ZnInGaO4 (No. 160), aluminum dopant on a gallium site (Al_Ga) / DD-RSH-CAM (remark: this charge state isn't settled) / r_min(Al–O), charge state q = +2: 1.75 Å / Al off-site displacement, q = +2: 0.32 Å